Simulation summary

HfZrO₄ in Pc, Mg-vacancy pair (Mg(Hf)–v(O)), O position, neighbour shell 2 Hf + 1 Zr averaging 2.11 Å, spin moment 0 μB at q = +2, 1 μB at q = +1 | HISS (remark: a lower electronic state was found; one charge is never the lowest (negative U); such values missed their lab check) | relaxation energy (charge +2, from the geometry of charge +1): 3.58 eV | relaxation energy (charge +1, from the geometry of charge +2): 4.51 eV
single O atom inserted into amorphous Ta₃₉Al₁₄N₄₇, single model, transition state limiting the easiest long-range path, neighbours Ta (2.01 Å), Ta (2.04 Å), Al (2.19 Å), ZPE not included | RPBE on rescaled r2SCAN geometries (remark: not checked against measurements; a most stable site has a host atom moved to another place, and a lower one may have been missed; an unconverged hop may be higher; for H in metallic glasses such barriers are mostly above the measured ones; a learned potential made the glass) | activation energy of diffusion: 2.07 eV
TS for gas-phase protolytic ligand exchange between NbBr₅ and (CH₃)₂NNH₂ forming Nb(CH₃N(CH₃)NH)Br₄ with release of HBr, on the singlet potential energy surface | ωB97X-D3(BJ) | H-Br distance (forming bond): 1.60 Å | H-Br Mayer bond order (forming bond): 0.65
β-Ga₂O₃ in C2/m, Fe-Ge pair (Fe(Ga)–Ge(Ga)), charge +1, spin 5/2, on the Ga site with 4 O at a mean 1.84 Å and the Ga site with 6 O at a mean 2.00 Å, about C1 symmetry, nucleus: Fe with 6 O at 1.93 to 2.22 Å, part of the defect and with the most spin | HSE06 hybrid DFT (remark: transition-metal guests' couplings missed their lab check; the orbital term is left out, and may be large) | isotropic ⁵⁷Fe hyperfine coupling a: -20.7 MHz | axial ⁵⁷Fe hyperfine coupling b (A∥ = a + 2b): 0.11 MHz
MgAl2O4 spinel in Fd-3m, Rh on Mg's site | HSE06 hybrid DFT | distance from the Rh atom to its nearest neighbour, O (charge +3): 1.82 Å | displacement of the Rh atom from the lattice site (charge +3): 0.01 Å | distance from the Rh atom to its nearest neighbour, O (charge +2): 1.88 Å | displacement of the Rh atom from the lattice site (charge +2): 0.05 Å | distance from the Rh atom to its nearest neighbour, O (charge +1): 1.91 Å | displacement of the Rh atom from the lattice site (charge +1): 0.18 Å
HfH(NH₂)Cl(ads) → HfHCl(ads) + NH₂(ads) on mixed-terminated (Hf/N) HfN(100) | optB88-vdW//rev-vdW-DF2 (remark: the same calculation in rev-vdW-DF2 missed its lab check) | activation barrier from the adsorbed reactant: 1.16 eV
α-cristobalite SiO₂(101) at a coverage of 4.9 F/nm², recoil ejection of Si from the surface, 32.23 eV Si recoil perpendicular to and away from the surface, site 2.44 Å below the outermost atom, 4 Si–O surface bonds, cell area 1.63 nm², 0 K, one run | r2SCAN molecular dynamics | gain in potential energy (at 3.71 fs): 4.31 eV | gain in potential energy (at 7.8 fs): 7.22 eV | gain in potential energy (at 11.4 fs): 9.08 eV | gain in potential energy (at 16.03 fs): 12.47 eV | gain in potential energy (at 21.25 fs): 15.40 eV | gain in potential energy (at 27.21 fs): 18.66 eV
t-phase Hf₀.₅Zr₀.₅O₂ (space group P42/nmc) with 6.25 cation% Ca and 12.5 cation% Ta, σ = 0, single SQS configuration, Hf₁₃Zr₁₃Ta₄Ca₂O₆₄ | HSE06 on r2SCAN+rVV10 geometries (remark: the same calculation in r2SCAN+rVV10 missed its lab check; the tetragonal cell is distorted, and is tetragonal only on average) | energy relative to the polar Pca21 phase: 21.6 meV per formula unit
baddeleyite (ZrO₂), La-N pair (La(Zr)–N(O)), charge +3, spin 1/2, on the O site with 3 Zr at a mean 2.09 Å, about C1 symmetry, nucleus: Zr with 7 O at 2.02 to 2.30 Å and 1 N at 2.58 Å, 2.58 Å from the atom with the most spin | HSE06 hybrid DFT | net spin on the atom (in its Voronoi cell): 0.002 electrons | net s spin on the atom (in its PAW sphere): 0.001 electrons
the reaction Al(hfac)I* → AlI* + hfac* on Al/Cu-terminated η2-CuAl(001) (axes b < c < a), hfac: hexafluoroacetylacetonate | r2SCAN+rVV10//rev-vdW-DF2 (remark: the same calculation in rev-vdW-DF2 missed its lab check; the barrier may be too low, as DFT didn't follow the whole path) | activation barrier from the adsorbed reactant: 1.97 eV
cubic GaP, Ca substitutional on Ga (Ca(Ga)) | HSE06 hybrid DFT (remark: a charge may not be stable; not checked against measurements) | emission width at 300 K (electron capture at charge 0): 0.32 eV
amorphous In-Zn oxide (In:Zn = 2:1), O atom (neighbours Zn at 2.04 Å (which has 5 O), In at 2.08 Å (5 O), In at 2.14 Å (6 O), Zn at 2.22 Å (5 O)), defect-free, quenched sample 1, 1 eV broadening, energy scale calibrated to ZnO's measured peak | LAK with a full core hole on r2SCAN geometries (remark: such values missed their lab check; a learned potential made the glass) | peak energy of the O K-edge absorption (5th of 5 peaks): 544.5 eV
zincblende ZnSe, N-vacancy pair (N(Se)–v(Zn)), charge -2, C3v symmetry, local vibrational mode: the highest of 2, 2-fold degenerate | r2SCAN meta-GGA | share of the mode's kinetic energy (on the defect's N): 0.91 | share of the mode's kinetic energy (on a Zn 1.96 Å from the defect's N, the highest in share of 3 such): 0.03 | share of the mode's kinetic energy (on a Zn 1.96 Å from the defect's N, the 2nd highest in share of 3 such): 0.03 | share of the mode's kinetic energy (on a Zn 1.96 Å from the defect's N, the 3rd highest in share of 3 such): 0.03
cubic Ga₃AlP₄ in P4̄3m, Pt substitutional on Al (Pt(Al)), alloy with an ordered atomic arrangement | r2SCAN meta-GGA (remark: the spin is unsure) | unpaired electrons (charge +2): 1 | unpaired electrons (charge -2): 1 | unpaired electrons (charge -3): 0.0 | local moment on the Pt atom (charge +2, in its PAW sphere): 0.24 μB | local moment on the Pt atom (charge -2, in its PAW sphere): 0.33 μB
hydroxylated m-HfO₂(1̄11) (terminal OH: 2.3 nm⁻², bridging OH: 2.3 nm⁻²) with 0.8 nm⁻² Cl replacing OH, recoil ejection of Hf from the surface, surface-normal outward recoil, Hf with 6 Hf-O / 1 Hf-Cl bonds to the surface, 1.91 Å below the topmost atom, lateral cell 1.31 nm², 0 K | r2SCAN meta-GGA (remark: on a coarse k-mesh that may miss the band edges) | theoretical band gap of the slab (before the kick): 4.82 eV
orthorhombic Hf0.5Zr0.5O2 between W(001) electrodes with 6.0 more O per nm², Hf atom (bonded to 6 O at 2.01 to 2.23 Å; 2.1 Å from the defect's centre; 3.1 Å into the orthorhombic Hf0.5Zr0.5O2 from the electrode's outer plane that the polarization points away from) at an O vacancy (1.4 Å outside the electrode's outer plane that the polarization points away from) in a stack | PBEsol ΔSCF on r2SCAN geometries (remark: atoms' shifts narrowly missed their lab check; one small model of the interface; the stack has a lower, rebuilt form; atoms move off their sites; the defect has rebonded away from its first site; the frozen core made Hf's shifts 21% too large in test molecules) | core-level Hf 4f binding-energy shift (relative to the same atom without the defect): -0.21 eV | initial-state part of the Hf 4f shift (relative to the same atom without the defect): -0.06 eV | final-state (screening) part of the Hf 4f shift (relative to the same atom without the defect): -0.15 eV
bare GaN (101̄0) substrate, Si atom (in C2H7Si; bonded to H and 2 C, and to N of the surface) of reacted SiHMe3 (split into C2H7Si (on N) and CH3 (on Ga)), surface coverage 1.01 nm⁻² | r2SCAN+rVV10 (remark: other products may be lower) | bond length Si-H: 1.58 Å | shortest bond length Si-C: 1.85 Å | longest bond length Si-C: 1.86 Å | bond length Si-N (to the surface): 1.74 Å | height above the adsorbate-free surface's top heavy atom: 1.7 Å
fcc Au symmetric tilt Σ5 (210)/[001] GB with S solute, one impurity atom per 0.76 nm² | DFT (PBEsol) (remark: only its sign in r2SCAN was checked against measurements) | Rice-Wang change in the work of separation per solute atom (negative if embrittling) (solute left where the cleavage finds it): -0.81 eV
wurtzite AlN in P6₃mc, C-Ge pair (C(N)–Ge(Al)), charge -1, spin 1/2, about Cs symmetry, nucleus: Ge with 1 C at 1.91 Å and 3 N at 2.02 to 2.05 Å, part of the defect and with the most spin | r2SCAN on HSE06 geometries (remark: this charge is never the stable one) | quadrupole coupling eQVzz/h of ⁷³Ge: 89.6 MHz | net spin on the atom (in its Voronoi cell): 0.282 electrons
oxygen vacancy with incorporated sulfur near the interface between amorphous HfO₂ and the amorphous In₃GaZn₂O₈ beneath it, a-In₃GaZn₂O₈ side of interface 1, d = 0.5 Å | HISS (remark: one site in one model; a lower structure may be missing; includes a wider rearrangement of the stack; not checked against measurements) | binding energy (positive if bound) relative to a free S atom (Fermi level at the VBM of amorphous In3GaZn2O8): 11.34 eV | binding energy (positive if bound) relative to a free S atom (Fermi level at mid-gap of amorphous In3GaZn2O8): 4.97 eV
clean Ru(0001), band of the antisymmetric stretch of H bonded to Ru and Si (mixed with the bend of SiH bonded to three Ru; symmetric stretch of H bonded to Ru and Si; one mode per cell) at the reacting site before the step SiH3* → SiH2* + H* (earlier: SiH4 dissociates at its bond to H), A_cell = 1.0 nm² | r2SCAN+rVV10 (remark: other bonds also changed, which the equation doesn't show) | share of the named motion in the band: 40 %
Si₂H₆ on IrSi(011) (axes b < a < c), Si termination, precovered with 8.9 Cl per nm², lateral cell area: 1.57 nm² | optB88-vdW//rev-vdW-DF2 (remark: the same calculation in rev-vdW-DF2 missed its lab check on clean surfaces; an adsorbed state may be short-lived; it may split as it lands; it binds differently on the clean surface) | change in adsorption energy from the clean surface (positive if weaker): 0.03 eV
non-crystalline Ga-Zn oxide of metal composition Ga:Zn = 2:1, Zn atom (bonded to 4 O at 1.94 to 2.04 Å), defect-free, melt-quenched sample 4 | r2SCAN meta-GGA (remark: such values missed their lab check; a learned potential made the glass) | quadrupole coupling C_Q of ⁶⁷Zn: -16.9 MHz | field-gradient asymmetry η: 0.59
the aqueous conversion of [Ga(C8H4O4)(H2O)4]⁺ (octahedral, singlet, ligand bound by 2 carboxyl O) to [Ga(C8H5O4)(OH)(H2O)4]⁺ (octahedral, singlet, ligand bound by 1 carboxyl O, protonated at carboxyl O), balanced by liquid water; ligand, in any protonation state: phthalate | ωB97M-V/SMD//B3LYP-D4 with no outer waters (remark: not checked against measurements) | standard Gibbs energy change at 25 °C: 6.4 kJ/mol
cubic TaC in Fm3̄m, interstitial Pd atom (Pdᵢ) | r2SCAN meta-GGA (remark: not checked against measurements; it pushes an atom of C off its site) | solution energy (against bulk Pd): 8.61 eV
antiferroelectric orthorhombic (Pbca) HfO₂ doped with nitrogen at 3.12% of the anion sites and compensated by vacancies at 1.56% of the oxygen sites, epitaxially matched to polar-phase (111) at 0% in-plane biaxial strain, oriented to minimize its own energy, Hf₃₂O₆₁N₂ cell | DFT-LDA (remark: not checked against measurements) | shortest edge of the pseudocubic cell: 4.958 Å | middle edge of the pseudocubic cell: 5.028 Å | longest edge of the pseudocubic cell: 5.174 Å
ferroelectric Pca2_1 Hf₀.₅Zr₀.₅O₂(001) film sandwiched between W(110) electrodes under short-circuit conditions, 8 cation planes thick, ordered alloy, bcc W strained to fit the film, abrupt single-domain model, polarization counted from cubic fluorite, with Zr in place of all the outermost cations at its top interface, polarized away from the top interface | r2SCAN+rVV10 (remark: the same calculation in HSE06 missed its lab check) | electron barrier (interface that the polarization points away from): 1.60 eV | electron barrier (interface that the polarization points toward): 2.04 eV | hole barrier (interface that the polarization points away from): 3.02 eV | hole barrier (interface that the polarization points toward): 2.57 eV
orthorhombic (Pca2_1) Hf₀.₅Zr₀.₅O₂(001) ferroelectric capacitor with Ta-terminated TaN(111) electrodes at zero bias, 8 cation planes thick, ordered alloy, rock-salt TaN strained to fit the film, abrupt single-domain model, polarization counted from cubic fluorite, with 1/2 O removed and 1/2 F added for each outermost cation at its top interface, polarized away from the top interface | r2SCAN+rVV10 (remark: not checked against measurements) | out-of-plane polarization in the film's middle as a share of the bulk's: 108 %
conversion of the ring species cyclo[C(CH₂CO)CHCHCHCH]* to cyclo[C(CH₂C)CHCHCHCH]* with release of O* onto Ir(100) | non-spin-polarized r2SCAN+rVV10//rev-vdW-DF2 (remark: the same calculation in rev-vdW-DF2 missed its lab check; these minima needn't be the lowest) | forward barrier from the local minimum just before the transition state: 0.883 eV | reverse barrier from the local minimum just after the transition state: 0.361 eV
amorphous In-Ga-Zn oxide (In:Ga:Zn = 1:2:1), O atom (bonded to 1 Ga and 2 Zn; 2.68 Å from the defect) at an O vacancy holding one H (charge -1; as H on metal; the missing O was bonded to 1 In and 2 Ga; nearest metals Ga at 1.9 Å, Ga at 1.9 Å, Zn at 3.0 Å, Ga at 3.1 Å and Ga at 3.2 Å) | r2SCAN meta-GGA (remark: not checked against measurements; a learned potential made the glass; it may ionize in a larger cell; metals trap two of the electrons, and in HSE06 such forms are almost never as stable as charge +1; includes a lasting rearrangement of the glass; without the cell's charged background, about 0.2 eV higher per unit of positive charge; with the core hole its sign may differ) | initial-state O 1s binding-energy shift (relative to its element's mean in the defect-free film): -0.55 eV | initial-state O 1s binding-energy shift (relative to the same atom without the defect): -0.32 eV
Ge-I, N-O pair (N(Ge)–Oᵢ), total magnetization (μB): 1 for q = 0, 0 for q = -1 | HISS (remark: such values missed their lab check) | relaxation energy (charge 0, from the geometry of charge -1): 0.39 eV | Huang Rhys factor (charge 0, from the geometry of charge -1): 26 | effective phonon energy (charge 0, along the 0/-1 configuration coordinate): 15 meV | relaxation energy (charge -1, from the geometry of charge 0): 0.36 eV | Huang Rhys factor (charge -1, from the geometry of charge 0): 23 | effective phonon energy (charge -1, along the 0/-1 configuration coordinate): 15 meV
isolated slab with 6 metal-atom layers built from bulk P42/nmc HfO₂ in the (101) orientation, indices based on a 3.6 × 3.6 × 5.2 Å cell, 2 H₂O uptake on each face, 2 Al on the Hf sublattice with 1 O vacancy per 45 Å² cell, dopants in the innermost layers | one-shot HSE06 on r2SCAN+rVV10 orbitals and geometries (remark: not checked against measurements; sensitive to the arrangement of H; the k-mesh can miss a band edge) | ionisation energy (face with the higher vacuum level before doping): 6.83 eV | ionisation energy (face with the lower vacuum level before doping): 7.72 eV | electron affinity (face with the higher vacuum level before doping): 1.74 eV | electron affinity (face with the lower vacuum level before doping): 2.64 eV | theoretical band gap (counting any surface states): 5.1 eV